Calculated properties

TaSiC2 in R3m, no. 160, neutral vacancy on the C sublattice (site 6 of 8), 48-atom cell by r²SCAN -> density of states within about 0.4 eV of the Fermi energy 0.255 states/eV per atom
HfPd6Al in P4/mmm, no. 123, Ag substituting for Pd (next to 4 Hf and 8 Pd), 1 in 24 by r²SCAN (remark: doubtful) -> density of states within about 0.4 eV of the Fermi energy 0.348 states/eV per atom
NbCr6Ge6 in P6/mmm, no. 191 by GGA-PBEsol -> density of states within about 0.4 eV of the Fermi energy 0.966 states/eV per atom
La2Ru3RhGe4 in P-4m2, neutral La vacancy, 30-atom cell by HSEsol -> density of states within about 0.4 eV of the Fermi energy 0.360 states/eV per atom
CaLaFe2O6 in Pmn2_1, no. 31, Sc substituting for La, 1 in 4 by r²SCAN -> density of states within about 0.4 eV of the Fermi energy 0.220 states/eV per atom, near-EF spin polarization 7.05 %, M_tot per cell 35.51 μB, largest on-site spin moment 3.707 μB
Sc2AsSe in P6_3/mmc, no. 194 by r²SCAN -> density of states within about 0.4 eV of the Fermi energy 0.428 states/eV per atom
Ta5Mo in P-3m1, no. 164, W substituting for Mo, 1 in 6 by GGA-PBEsol -> density of states within about 0.4 eV of the Fermi energy 1.108 states/eV per atom
SrLa2InN in P2/m, no. 10 by HISS -> density of states within about 0.4 eV of the Fermi energy 0.324 states/eV per atom
Co7NiCu4 in P3m1, no. 156, Pd substituting for Co (site 4 of 7), 14.3% Pd by r²SCAN+SOC -> density of states within about 0.4 eV of the Fermi energy 0.640 states/eV per atom, largest on-site spin moment 1.909 μB, maximum absolute local orbital moment 0.078 μB
GeS, N substituting for S in a sheet, 6.25% N by GGA-PBEsol (remark: doubtful: a missing or small moment may come from starting with too little spin, or none) -> density of states within about 0.4 eV of the Fermi energy 0.153 states/eV per atom
ordered Sn0.5Ge0.25Si0.25 in Pm, no. 6, neutral Sn self-interstitial, 24-atom cell by HSE -> density of states within about 0.4 eV of the Fermi energy 0.121 states/eV per atom
YbPdCu4 in F-43m, no. 216, Ca substituting for Yb, 1 in 4 by HISS -> density of states within about 0.4 eV of the Fermi energy 0.225 states/eV per atom
Pd3Bi2S2 in I213, neutral Bi interstitial, 28-atom cell by HSE -> density of states within about 0.4 eV of the Fermi energy 0.274 states/eV per atom
Sr3MgP in Pm-3m, As substituting for P, 1 in 8 by AM05 -> density of states within about 0.4 eV of the Fermi energy 0.896 states/eV per atom
Y2Ni4ZnGe3 in C222, no. 21, Cu substituting for Ni (site 2 of 3), 1 in 12 by HSE -> density of states within about 0.4 eV of the Fermi energy 0.433 states/eV per atom
Sc3Hf4Zr4 in Immm by r²SCAN+SOC -> density of states within about 0.4 eV of the Fermi energy 1.290 states/eV per atom